Simulation summary

Calculations on IrNiGe₂Si₂ in R3̄m, No. 166 with optB88-vdW yield a density of states within about 0.2 eV of the Fermi level of 0.314 states/eV per atom.
With HSE06+D3, we obtain for LaFCl₂ in P6₃/mmc, No. 194 ((0001) in-plane biaxial strain of +1.6%, no out-of-plane cell relaxation) (remark: doubtful: two programs disagree under rev-vdW-DF2) a theoretical band gap of 6.02 eV.
Calculations on Fe₃Cu₅ in P2/m, No. 10 with MACE-MPA-0 (machine-learned potential) yield a volume of 12.1 Å³/atom.
Calculations on Na3Ag3As2 in R-3m with evGW@r2SCAN yield a theoretical smallest direct gap of 0.894 eV and a median energy of the optical transitions of 2.734 eV.
Calculations on W2IrRh3Al2 in Cmmm with SCAN (remark: doubtful: it includes the strain energy of another functional's geometry) yield an energy of formation of -0.75 eV/atom.
Calculations on CdAsI in P2₁/m, No. 11 (+3% (001) biaxial strain) with r2SCAN+D3(BJ) yield a volume of 34.6 Å³/atom.
With HSE06+D3(BJ), we obtain for Sn4SSe6Te in P3m1 a density of states within about 0.4 eV of the Fermi level of 0.105 states/eV per atom.
With BEEF-vdW, we obtain for C₅H₃At₂N in Fmm2, No. 42 an energy of formation of 0.06 eV/atom.
Calculations on Lu6In2O in Fm-3m with AM05 yield a density of states within about 0.2 eV of the Fermi level of 0.869 states/eV per atom.
With GGA-PBEsol, we obtain for Pt₅Ga₃ in Pbam, No. 55 an elastic Debye temperature of 247.5 K.
With PET-OMat-S (machine-learned potential), we obtain for NiTi2Te4 in C2/m an energy of formation of -0.58 eV/atom.
With TPSS, we obtain for TiSiP in P4/nmm, No. 129 (uniaxial strain ∥ [110]: +1.5%) a density of states within about 0.2 eV of the Fermi level of 0.364 states/eV per atom.